Computed values

With DFT (r²SCAN), we obtain for CaVO2 (R-3m) (start: r²SCAN) a starting DFT (r2SCAN) gap for G0W0 of 2.01 eV.

With DFT (r²SCAN), we obtain for ferberite (FeWO4) (P2/c) (start: r²SCAN) a starting DFT (r2SCAN) gap for G0W0 of 0.53 eV.